| Compound | Symmetry | Case | Theory | Remark | Result |
|---|---|---|---|---|---|
| Sr₂Hg₄In₂BiSb | Cm | - | PET-OMAD-S (machine-learned potential) | - | bulk elastic modulus 42 GPa |
| Sr₂ZnO₂I₂ | C2/m | S_I, 1 out of 12 | HSE06 | - | lattice constant a 11.64 angstrom; b lattice parameter 4.173 angstrom; cell length c 8.572 angstrom; ΔV_atom/V_atom -0.338 % |
| quaternary Heusler TiFeCoSn(110) | - | 6.3 Å thick layer | SOGGA | doubtful: it includes the strain energy of another functional's geometry | γ_surf 2.30 J/m² |
| ordered MgS₀.₅Se₀.₅(110) | I-42d | 10.2 Å thick layer | HISS | - | ionisation energy 7.13 eV |
| Rh₂ZnSn₄ | R-3m | Ga_Zn, 1 out of 4 | LDA | doubtful: it includes the strain energy of another functional's geometry | substitution energy -0.26 eV |
| Sr₂Ag₂PBi | P3m1 | - | PBEsol | - | density of states N(E) averaged over approximately EF ± 0.2 eV 0.089 states/eV per atom; modulus of rigidity (Hill average) 27.27 GPa; VRH Young's modulus 68.42 GPa; elastic stiffness c11 109.6 GPa; elastic stiffness c12 52.39 GPa; elastic stiffness c13 22.14 GPa |
| Ca₂Ni₄InSb₃ | P-4m2 | V_Ni (q = 0) (site 1 of 3), 30-atom simulation cell, with respect to the elemental phases | r²SCAN | - | ΔEf 0.29 eV |
| GaAl₃As₃Sb(11-20) | P3m1 | 4.1 Å thick layer | PBEsol | - | EA 3.81 eV |
| Mg₂ZnCd₃Se₄Te₂ | Cm | - | MACE-MPA-0 (machine-learned potential) | - | modulus of rigidity (Hill average) 16.03 GPa; VRH Young's modulus 42.60 GPa; ω_max(Γ) of the simulation cell 274.1 cm^-1; enthalpy of mixing ΔH_mix from the Cmc21 end members MgZn₂Se₂Te and MgCd₂Se₂Te -2.209 meV per atom; Hill-averaged Poisson ratio 0.329; longitudinal sound velocity vl (polycrystalline) 3.657 km s⁻¹ |
| LaZrNO2 | Pnma | C substituting for N, 1 in 8 | LDA | doubtful | net spin magnetic moment per cell 0.274 μ_B; maximum atom-resolved spin moment 0.156 μ_B |
| Sc₂HfIn₃(110) | P4/mmm | 8.9 Å thick layer | r²SCAN | - | γ_surf 1.13 J/m² |
| pyrite-type zinc peroxide | - | - | r²SCAN | - | cell volume per atom 9.7 Å3/atom |